DFT results

ordered ZnS0.5Se0.5 [P-4m2, tetragonal], (001) in-plane biaxial strain of +1.5% / DFT-PBEsol / orientationally averaged effective hole mass (harmonic average) 0.264 m₀
cubic strontium titanate [Pm-3m, cubic], under biaxial strain of +1.5% in the (001) plane, other dimensions fixed / DFT-r2SCAN (remark: doubtful) / orientationally averaged effective hole mass (harmonic average) 1.217 m₀